DFT results

With RPBE//r2SCAN+rVV10, we obtain for the etch step (*Si)SiF3 + H2O(g) → *SiH + SiF3(OH)(g) (H2O breaking the last Si-Si back bond; once the site has reacted with 2 HF) on H-Si(110) surface with each top Si atom singly terminated (1.25 nm² cell) (remark: r2SCAN+rVV10 missed its lab check on barriers) a ΔE‡ relative to the adsorbed reactants of 1.20 eV and a ΔETS vs. isolated reactants of 1.22 eV.

Calculations on the ligand transfer F* + SiCl2(CH3)2 → Cl* + SiFCl(CH3)2, which hands Cl to a top Si atom (originally bonded to 3 O and 1 F) on (101) surface of α-cristobalite SiO2 with 4.9 F/nm² (1.63 nm² cell) with rev-vdW-DF2//r2SCAN+rVV10 (remark: r2SCAN+rVV10 missed its lab check on barriers) yield an intrinsic barrier from the adsorbed state of 1.83 eV, a ΔETS (relative to the separated reactants) of 1.50 eV, a reverse activation barrier relative to the adsorbed products of 1.69 eV and an effective activation energy Ea,eff (largest uphill climb from any state to a later one, desorption included) of 1.83 eV.

With HSE06-D3(BJ)//r2SCAN+rVV10 with a CCSD(T) cluster correction, we obtain for the reaction CH3* + H* → CH4(g) (recombinative desorption) at two neighbouring atoms of a step's edge (Si-CH3 and Ge-H) on otherwise H-covered Si(001)-2×1 with unrebonded SB steps (4.73 nm² cell) (remark: r2SCAN+rVV10 missed its lab check on barriers; a spin crossing wasn't calculated; a state with two lone dangling bonds may have a lower, spin-polarized form) a ΔE‡ of 3.00 eV.